DFT results

[LAK ΔSCF on r2SCAN geometries] amorphous InGaZnO4 of low density (5.53 g/cm³), In atom (with a share of the trapped electrons; neighbours O at 2.15, 2.15, 2.15 and 2.47 Å; nearest metal In at 2.75 Å; 2.03 Å from the defect) at an O vacancy (charge 0; the missing O was bonded to 2 In and 1 Ga; nearest metals In at 1.5 Å, In at 2.0 Å, Ga at 2.9 Å, Ga at 3.2 Å and In at 3.2 Å) (remark: not checked against measurements; a learned potential made the glass): core-level In 3d binding-energy shift (relative to its element's mean in the defect-free film) = -0.22 eV
[PBEsol ΔSCF on r2SCAN geometries] bixbyite In2O3 [Ia-3], interstitial O, charge -2, atom: In with 7 O at 2.14 to 2.38 Å, 2.1 Å from the defect (remark: such values missed their lab check, which had only other elements): core-level In 3d binding-energy shift (relative to the same site in the perfect crystal) = -0.96 eV, core-level In 3d binding-energy shift (relative to the mean over In's sites in the perfect crystal) = -0.95 eV
[LAK ΔSCF on r2SCAN geometries] amorphous In-Ga oxide (In:Ga = 1:2), In atom (with a share of the trapped electrons; neighbours O at 2.11, 2.14, 2.14 and 2.60 Å; nearest metal In at 2.75 Å; 3.91 Å from the defect) at an O vacancy holding one H (charge -1; as H on metal; the missing O was bonded to 4 Ga; nearest metals Ga at 1.7 Å, Ga at 2.0 Å, Ga at 2.2 Å, Ga at 2.2 Å and Ga at 3.3 Å) (remark: not checked against measurements; a learned potential made the glass; it may ionize in a larger cell; metals trap two of the electrons, and in HSE06 such forms are almost never as stable as charge +1; without the cell's charged background, about 0.2 eV higher per unit of positive charge): core-level In 3d binding-energy shift (relative to its element's mean in the defect-free film) = -0.98 eV
[r2SCAN ΔSCF] amorphous In-Ga-Zn oxide (In:Ga:Zn = 2:1:1), In atom (with a share of the trapped electrons; neighbours O at 2.07, 2.17 and 2.18 Å; nearest metal In at 2.97 Å; 4.15 Å from the defect) at interstitial H (charge -1; as a hydroxyl; nearest metals Zn at 2.4 Å, Zn at 2.5 Å, In at 2.6 Å, In at 2.8 Å and In at 3.0 Å) (remark: not checked against measurements; a learned potential made the glass; metals trap two of the electrons, and in HSE06 such forms are almost never as stable as charge +1; without the cell's charged background, about 0.2 eV higher per unit of positive charge): core-level In 3d binding-energy shift (relative to its element's mean in the defect-free film) = -0.40 eV